Calculated properties

ordered Sn0.375Si0.125Ge0.5 (space group #38), uniaxial strain ∥ [001]: +0.8%
functional: DFT-PBE
lattice constant a: 4.277 Å
lattice constant b: 8.564 Å
lattice constant c: 12.29 Å
density: 4.978 g/cm³
mean distance to the nearest neighbour: 2.569 Å
shortest distance from Sn to its first shell of neighbours: 2.635 Å

HfCoPdSi2 (space group #67)
functional: DFT (LDA)
density of states within about 0.2 eV of the Fermi level: 0.601 states/eV per atom

Ga3As2Sb (space group #119)
functional: PBE0
calculated band gap: 1.19 eV

Co3Ni2Si10 (space group C2/m)
functional: DFT-PBEsol
formation energy: -0.56 eV/atom

Ti2CN (space group #166), at a pressure of 10 GPa
functional: DFT-PBEsol
density of states within about 0.2 eV of the Fermi level: 0.310 states/eV per atom
mean Fermi velocity: 6.326 10⁵ m/s

cubic perovskite BiAlO3
functional: MACE-MPA-0+D3(BJ) (machine-learned potential)
volume: 10.8 Å³/atom

Cs2CdPbBr6 (space group #225), (001) in-plane biaxial strain of +2%, no out-of-plane cell relaxation
functional: LAK
calculated smallest direct gap: 3.349 eV

Mn6ZnGeC2 (space group P4/mmm), +1% uniaxial strain along [001]
functional: DFT (LDA)
volume: 10.4 Å³/atom

Zr3HfO8 (space group Pmmm)
functional: DFT-r2SCAN
electron effective mass: 0.89 m_e

MoVTe4 (space group P-6m2)
functional: DFT-PBEsol
magnetic moment: 0.14 μB/atom

ordered W0.5Mo0.5Te2 (space group #187), at a pressure of 2 GPa
functional: DFT-HSE06
calculated band gap: 0.95 eV

TaWMo (space group #42), biaxially strained by +1.6% in the (001) plane
functional: DFT (LDA)
density of states within about 0.2 eV of the Fermi level: 0.477 states/eV per atom
mean Fermi velocity: 7.778 10⁵ m/s
energy relative to the unstrained cell: 10.39 meV/atom
mean in-plane stress, positive in tension: 6.342 GPa